{"compound": "an SnS-type monolayer of SnS", "system": "at +1% biaxial strain, uniform polarization reversal at fixed lattice", "method": "HSE06 on r2SCAN+rVV10 geometries", "remark": "not checked against measurements; not at this method's own saddle", "switching barrier Eb [meV per 4-atom cell]": 103.07}